Computed values

We ran PET-OMAD-S (machine-learned potential) on Ta3InC in Cmcm (remark: without LO-TO splitting) and found that its highest Γ-point phonon frequency is 743 cm⁻¹.
We ran r²SCANh on Ba₂GeO₄ in Fddd, No. 70 (in the Ba₂SiO₄ lattice) and found that its calculated E_g^dir is 5.426 eV.
When the Sc-Ru-Al compound Sc₂Ru₂Al in Immm, No. 71 is calculated with r2SCAN, the lowest zone-center optical phonon frequency (negative if imaginary) is 115.1 cm⁻¹.
When barium titanium oxide (Ba₃Ti₂O₆) in I4/mmm, No. 139 is calculated with PBEsol+SOC, the DOS within ~0.4 eV of E_F is 0.443 states/eV per atom.
When the Ru-Cu-Al compound Ru₃CuAl₂ in P4/mmm, No. 123 is calculated with MACE-MPA-0 (machine-learned potential), the stiffness matrix element C44 is 129.8 GPa, the Poisson's ratio ν_H in the Hill approximation is 0.280, the longitudinal wave speed c_L in a polycrystal is 6.336 km/s, the transverse wave speed c_T in a polycrystalline solid is 3.502 km/s and the Debye temperature Θ_D from the average sound velocity is 489.2 K.
We ran PBEsol on Cd3ZnSe3Te in P3m1 and found that its mean atomic volume is 28.1 Å³ per atom.
We ran PBEsol on ScSbSe₃ in P2₁/m, No. 11 and found that its formation energy per atom is -0.96 eV/atom.
We ran PET-OMat-S (machine-learned potential) on the Sc-Zr-Ti-In compound Sc₄ZrTi₃In₄ in C2/m, No. 12 and found that its formation energy per atom is -0.25 eV/atom.
We ran HSE06 on potassium gold fluoride (K₂AuF) in R3̄m, No. 166 and found that its stiffness matrix element C13 is 13.30 GPa, its stiffness matrix element C33 is 36.57 GPa, its stiffness matrix element C44 is 13.06 GPa, its Poisson's ratio ν_H in the Hill approximation is 0.295, its longitudinal wave speed c_L in a polycrystal is 2.539 km/s and its transverse wave speed c_T in a polycrystalline solid is 1.369 km/s.
We ran AM05 on barium tin zinc antimonide (BaSnZnSb₂) in Cmc2₁, No. 36 (at a pressure of 2 GPa) and found that its DOS within ~0.2 eV of E_F is 0.128 states/eV per atom.
We ran optPBE-vdW on VNO₂F₆ in Cmmm, No. 65 (at a pressure of 1 GPa) and found that its mean atomic volume is 12.2 Å³ per atom.
When Cu₂PbSe₂Te in Imm2, No. 44 is calculated with PBEsol, the DOS within ~0.2 eV of E_F is 0.620 states/eV per atom, the Voigt–Reuss–Hill shear modulus is 13.65 GPa, the polycrystalline Young's modulus (Hill) is 37.92 GPa, the Poisson's ratio ν_H in the Hill approximation is 0.389, the longitudinal wave speed c_L in a polycrystal is 3.329 km/s and the transverse wave speed c_T in a polycrystalline solid is 1.417 km/s.